| crystal | space group | system | theory | remark | surface energy γ [J/m^2] |
|---|---|---|---|---|---|
| NbTaHfC₃(010) surface | Imm2, orthorhombic | 4.5 Å slab | PET-OMAD-S (machine-learned potential) | - | 1.8 |
| alpha-V2O5 | Pmmn | (010) surface, 5.8 Å film | DFT-LDA | doubtful: it includes the strain energy of another functional's geometry | 0.9 |
| Nb₂ZrCN₂(001) surface | I4/mmm, tetragonal | 20.0 Å slab | MACE-MPA-0 (machine-learned potential) | - | 0.8 |
| hexagonal close-packed lutetium(0001) surface | - | 21.9 Å slab | PET-OMAD-S (machine-learned potential) | - | 1.2 |
| BAlAsBi(112̄0) surface | R3m, rhombohedral | 3.9 Å slab | MS2 | doubtful: it includes the strain energy of another functional's geometry | 0.7 |
| B1 zirconium mononitride(001) surface | - | 11.4 Å slab | r2SCAN meta-GGA | - | 1.6 |
| Ga₅PAs₄(112̄0) surface | R3m, rhombohedral | 7.9 Å slab | WC | doubtful: it includes the strain energy of another functional's geometry | 0.7 |
| OsSbSe(100) surface | P2₁/c, monoclinic | 11.7 Å slab | DFT (PBE) | doubtful: it includes the strain energy of another functional's geometry | 1.3 |
| Al₂RhOs(110) surface | Fm3̄m, cubic | 16.9 Å slab | DFT (PBE) | doubtful: it includes the strain energy of another functional's geometry | 2.3 |
| Ni₄LuP₂(001) surface | P4₂/mnm, tetragonal | 7.1 Å slab | MACE-MPA-0 (machine-learned potential) | - | 1.8 |
| Ba2CdAs2 | Cmc21 | (100) surface, 4.6 Å film | DFT (PBE) | doubtful: it includes the strain energy of another functional's geometry | 0.5 |
| AlGa₂P₃(112̄0) surface | P3m1, trigonal | 5.7 Å slab | DFT (PBE) | doubtful: it includes the strain energy of another functional's geometry | 0.9 |
| Al₂NiCo(100) surface | Pmma, orthorhombic | 6.1 Å slab | r2SCAN meta-GGA | doubtful: it includes the strain energy of another functional's geometry | 2.0 |
| CoPdSi2 | P21 | (001) surface, 13.8 Å film | DFT (PBEsol) | - | 1.5 |
| AgReO4 | I41/a | (001) surface, 8.7 Å film | MACE-MPA-0 (machine-learned potential) | - | 0.2 |
| AlGaTi₂(110) surface | Pmmm, orthorhombic | 9.2 Å slab | DFT (PBE) | doubtful: it includes the strain energy of another functional's geometry | 1.6 |